DFT results

Q: What does r2SCAN+rVV10 give for Tb3AlBr3 (Pm-3m)?
A: The bulk modulus is 55 GPa.

Q: What does r²SCAN give for PbPrO (P4/nmm) (remark: 4f moments left out)?
A: The net moment is 0.00 μB per atom.